Compound  Space group  Case  Theory  N(E) within ~0.4 eV of EF [states/eV per atom]
Nb7 Rh1  No. 166  neutral H interstitial, 32 atoms/cell  DFT-LDA  0.848